Co3S4 [Fd-3m], interstitial As; r2SCAN; change of the cell's net moment with one As atom added: 1.02 μB